Computed values

Formula, Space group, Case, Functional, Result
high-temperature clinoenstatite (magnesium metasilicate), -, "ε_[010] = +1%, uniaxial", rigid-ion Morse (force field), total energy per atom referenced to zero strain 0.291 meV/atom; stress along the uniaxial loading direction (positive for tension) 0.876 GPa
Pd4GeSi, Pmmn, at 4 GPa, PBE, volume 14.5 A^3/atom